DFT results

| crystal | case | method | remark | net Rh growth per cycle (400 °C) [atoms/nm²] |
|---|---|---|---|---|
| thermal ALD of Rh on Rh(111) using Rh(EtCp)(COD) followed by N<sub>2</sub>H<sub>4</sub> | doses: 10 Pa for 2 s then 100 Pa for 10 s, with 5 s purges, cod: 1,5-cyclooctadiene | a mean-field microkinetic model on r2SCAN+rVV10//rev-vdW-DF2 (worse than guessing on published processes) | this model missed its lab check; the model has no sink for the precursor's carbon, so any that stays limits growth; the slab's lower magnetic state isn't used; self-limited growth | 1.3 |